Calculated properties

r2SCAN predicts that a Si₂O≡Si• defect at the SiO2/Si0.75Ge0.25(001) interface, Si0.75Ge0.25 pseudomorphic to Si (0.7 Å into the Si0.75Ge0.25 from interface 2, total charge 0, reaction: Si• + HF → Si-F + H) (remark: one path at one site in one model; the released atom ends up bonded, not free; not checked against measurements) has a forward reaction barrier of 0.78 eV, a reverse barrier of 1.69 eV and an energy of reaction (final minus initial state) of -0.92 eV.
HSE06 gives an O vacancy near the interface of amorphous Al2O3 on amorphous In3GaZn2O8 (0.4 Å into the amorphous In3GaZn2O8 from interface 1, total charge +2, reaction: H in the O vacancy + H on a nearby anion → the vacancy + H2) (remark: one path at one site in one model; not checked against measurements) a forward reaction barrier of 1.14 eV, a reverse barrier of 0.56 eV and an energy of reaction (final minus initial state) of 0.59 eV.
HSE06 predicts that an As DB (AsGaIn back-bonded) near Al2O3/In0.5Ga0.5As(001) with As termination (1.3 Å into the In0.5Ga0.5As from interface 1, the upper As-terminated (001) face of In0.5Ga0.5As against Al2O3, total charge 0, reaction: As• + H2 → As-H + H) (remark: one path at one site in one model; the dangling bond's spin starts on another atom; the released atom ends up bonded, not free; the reactants have a lower arrangement; not checked against measurements) has a forward reaction barrier of 1.02 eV.
r2SCAN gives a missing O atom near the interface of noncrystalline Al2O3 with the β-Ga2O3(-201) surface (1.1 Å into the amorphous Al2O3 from interface 1, total charge 0, reaction: the O vacancy + H2 → 2 H on its cations) (remark: one path at one site in one model; not checked against measurements) a forward reaction barrier of 0.37 eV, a reverse barrier of 2.62 eV and an energy of reaction (final minus initial state) of -2.25 eV.
r2SCAN+rVV10 gives an O vacancy near the interface of Hf0.5Zr0.5O2 on SiO2 on Si(001) (0.1 Å into the amorphous SiO2 from interface 2, the first interface of SiO2 with Hf0.5Zr0.5O2, total charge 0, reaction: the O vacancy + H2 → 2 H on its cations) (remark: one path at one site in one model; not checked against measurements) a forward reaction barrier of 0.32 eV, a reverse barrier of 2.47 eV and an energy of reaction (final minus initial state) of -2.14 eV.
HISS predicts that a regular In-O bond near the interface of amorphous HfO2 on amorphous InGaZn4O7 (0.7 Å into the amorphous InGaZn4O7 from interface 2, total charge 0, reaction: among the atoms of In-O + H2O, a step that breaks Zn-O, O-Hf, Hf-O, Hf-O and O-H and forms In-O, Zn-O, Hf-O and O-H) (remark: one path at one site in one model; a more direct path may be much lower; not checked against measurements) has a forward reaction barrier of 0.62 eV and a reverse barrier of 0.43 eV.
HSE06 gives V_O near the orthorhombic Hf0.5Zr0.5O2(100)/amorphous SiO2 interface (0.7 Å into the orthorhombic Hf0.5Zr0.5O2 from interface 1, total charge 0, reaction: the O vacancy + H2 → 2 H on its cations) (remark: one path at one site in one model; the start was held apart, and is no minimum; the H2 is bound to the site; a doubtful saddle; no saddle lies above both ends; more than one step, with one saddle converged; not checked against measurements) a forward reaction barrier of 0.00 eV.
HISS gives regular Zn–O bond near the interface between amorphous InGa3Zn2O8 and amorphous HfO2 on top of it (0.2 Å into the amorphous InGa3Zn2O8 from interface 2, total charge 0, reaction: Zn-O + H2 → Zn-H + H-O) (remark: one path at one site in one model; not checked against measurements) a forward reaction barrier of 0.17 eV, a reverse barrier of 0.87 eV and an energy of reaction (final minus initial state) of -0.70 eV.
HISS predicts that an Ga3≡N• dangling bond near the Al2O3/GaN(0001) interface (1.1 Å into the GaN from interface 2, the N face, (000-1), of GaN against Al2O3, total charge 0, reaction: N-H → bare N + H on a nearby anion) (remark: one path at one site in one model; not checked against measurements) has a forward reaction barrier of 2.35 eV, a reverse barrier of 0.09 eV and an energy of reaction (final minus initial state) of 2.26 eV.
r2SCAN+rVV10 predicts that a Si dangling bond (backed by three Si) near the interface of HfO2 on Si(001) (0.7 Å into the Si from interface 2, the lower (001) face of Si against HfO2, total charge 0, reaction: Si• + H2 → Si-H + H) (remark: one path at one site in one model; the released atom ends up bonded, not free; the same calculation in HSE06 missed its lab check) has a forward reaction barrier of 0.91 eV, a reverse barrier of 0.95 eV and an energy of reaction (final minus initial state) of -0.04 eV.
r2SCAN+rVV10 gives a near-interface Si dangling bond with two C and one N back-bonds at nitrided SiO2 on 4H-SiC(11-20) (0.6 Å into the 4H-SiC from interface 1, total charge 0, reaction: Si-F + H2O → Si-OH + HF) (remark: one path at one site in one model; an end point may not be fully relaxed; the reactants have a lower arrangement; not checked against measurements) a forward reaction barrier of 1.12 eV and an energy of reaction (final minus initial state) of 0.71 eV.
HISS predicts that V_O defect in the interface region of a-HfO2 on a-InGaZnO4 (1.5 Å into the amorphous HfO2 from interface 2, total charge 0, reaction: the O vacancy + H2 → 2 H on its cations) (remark: one path at one site in one model; the reactants have a lower arrangement; not checked against measurements) has a forward reaction barrier of 0.57 eV and an energy of reaction (final minus initial state) of -0.71 eV.